PBEsol+SOC gives HfCo4Zn2Ge (P4/mmm) a density of states within about 0.2 eV of the Fermi energy of 0.416 states/eV per atom.